Computed values

* Na₃Dy₂(BO₃)₃ [Amm2, orthorhombic]: r2SCAN high-frequency relative permittivity 2.99, frequency of the softest optical mode at the Brillouin-zone center -63 cm⁻¹, maximum zone-center phonon frequency with LO-TO splitting 1411 cm⁻¹
* Sn3Se2Br2 [C2/m]: r2SCAN high-frequency relative permittivity 10.91
* cesium lithium tungstate (CsLiWO₄) [I-4, tetragonal]: r2SCAN high-frequency relative permittivity 2.46, frequency of the softest optical mode at the Brillouin-zone center 42 cm⁻¹, maximum zone-center phonon frequency with LO-TO splitting 974 cm⁻¹
* LaZnGeI [P-3m1, trigonal]: r2SCAN high-frequency relative permittivity 10.57
* beta-magnesium arsenide: r2SCAN high-frequency relative permittivity 8.89, minimum optical vibrational frequency 112 cm⁻¹, maximum zone-center phonon frequency with LO-TO splitting 326 cm⁻¹
* CsCu₃O₂ [P-3m1, trigonal]: r2SCAN high-frequency relative permittivity 4.49, frequency of the softest optical mode at the Brillouin-zone center 43 cm⁻¹, maximum zone-center phonon frequency with LO-TO splitting 640 cm⁻¹
* ThSe2 [P21/m]: r2SCAN high-frequency relative permittivity 10.03, minimum optical vibrational frequency 32 cm⁻¹, maximum zone-center phonon frequency with LO-TO splitting 226 cm⁻¹, total width of the hyperbolic bands 147 cm⁻¹, lowest polar transverse optical phonon frequency ω_TO 38 cm⁻¹
* Cs₂SrCl₄ [I4/mmm, tetragonal]: r2SCAN high-frequency relative permittivity 2.83
* Ba[BO(OH)2]2 [C2/m]: r2SCAN high-frequency relative permittivity 2.47, frequency of the softest optical mode at the Brillouin-zone center 81 cm⁻¹, maximum zone-center phonon frequency with LO-TO splitting 2941 cm⁻¹
* thoreaulite (SnTa₂O₆): r2SCAN high-frequency relative permittivity 5.58, frequency of the softest optical mode at the Brillouin-zone center 56 cm⁻¹, maximum zone-center phonon frequency with LO-TO splitting 922 cm⁻¹
* Rb₃Lu₂(AsO₄)₃ [R-3c, rhombohedral]: r2SCAN high-frequency relative permittivity 2.83, frequency of the softest optical mode at the Brillouin-zone center 34 cm⁻¹, maximum zone-center phonon frequency with LO-TO splitting 921 cm⁻¹
* PbZnF6 [R-3]: r2SCAN high-frequency relative permittivity 2.69, frequency of the softest optical mode at the Brillouin-zone center 119 cm⁻¹, maximum zone-center phonon frequency with LO-TO splitting 561 cm⁻¹
* scandium pyrogermanate (Sc₂Ge₂O₇) [Fd-3m, cubic]: r2SCAN high-frequency relative permittivity 4.40, frequency of the softest optical mode at the Brillouin-zone center -22 cm⁻¹, maximum zone-center phonon frequency with LO-TO splitting 841 cm⁻¹
* CsGaO2 [Cm]: r2SCAN high-frequency relative permittivity 2.81, frequency of the softest optical mode at the Brillouin-zone center 12 cm⁻¹, maximum zone-center phonon frequency with LO-TO splitting 847 cm⁻¹
* TiMoRu₂As₂ [R3m, rhombohedral]: r2SCAN high-frequency relative permittivity 24.86, minimum optical vibrational frequency 114 cm⁻¹, maximum zone-center phonon frequency with LO-TO splitting 328 cm⁻¹, refractive index for light polarised along the slowest principal axis 5.06, average Born effective charge of Ru -7.49 e
* Na2Sr2TeS4 [C2/m]: r2SCAN high-frequency relative permittivity 5.30, frequency of the softest optical mode at the Brillouin-zone center 67 cm⁻¹, maximum zone-center phonon frequency with LO-TO splitting 297 cm⁻¹
* thallium perrhenate (TlReO₄) [Pnma, orthorhombic]: r2SCAN high-frequency relative permittivity 3.40, frequency of the softest optical mode at the Brillouin-zone center -39 cm⁻¹, maximum zone-center phonon frequency with LO-TO splitting 1000 cm⁻¹
* PrBiO3 [Pnma]: r2SCAN high-frequency relative permittivity 5.90, frequency of the softest optical mode at the Brillouin-zone center -169 cm⁻¹, maximum zone-center phonon frequency with LO-TO splitting 561 cm⁻¹
* Sn3SeS2 [P3]: r2SCAN high-frequency relative permittivity 9.45, frequency of the softest optical mode at the Brillouin-zone center 42 cm⁻¹, maximum zone-center phonon frequency with LO-TO splitting 286 cm⁻¹
* Mg(ClO2)2 [Ccce]: r2SCAN high-frequency relative permittivity 3.14
* LiRaF₃ [P6₃/mmc, hexagonal]: r2SCAN high-frequency relative permittivity 2.54, frequency of the softest optical mode at the Brillouin-zone center 51 cm⁻¹, maximum zone-center phonon frequency with LO-TO splitting 492 cm⁻¹
* CaCN2 [R-3m]: r2SCAN high-frequency relative permittivity 3.22
* potassium azide (KN₃) [C2/m, monoclinic]: r2SCAN high-frequency relative permittivity 2.51 [expt.: KN3 (I4/mcm): electronic permittivity = 2.3]
* AgI [Fm-3m]: r2SCAN high-frequency relative permittivity 6.45, frequency of the softest optical mode at the Brillouin-zone center 58 cm⁻¹, maximum zone-center phonon frequency with LO-TO splitting 96 cm⁻¹, frequency of Ag vibrating in phase with its periodic images 54 cm⁻¹ [expt.: AgI (phase not stated): electronic permittivity = 4.9]